Task: estimate the r2SCAN+rVV10 result for Rb2PaI2Cl4 [I4/mmm].
Answer: mean Bader basin volume (Rb) 31.3 Å³, mean Bader basin volume (Pa) 20.0 Å³, mean Bader basin volume (I) 49.9 Å³ and mean Bader basin volume (Cl) 35.5 Å³